Computed values

- Ge substitution for Al at the (101)[010] symmetric tilt GB in CuAl2 (θ phase), Al substitutional site, 2.4 Å off the boundary plane, 1 solute/0.92 nm²: DFT (r2SCAN) (remark: not checked against measurements; a lower structure of the clean boundary exists) E_seg vs. substitutional solute in bulk CuAl2 (E_seg < 0: segregation favored) -0.04 eV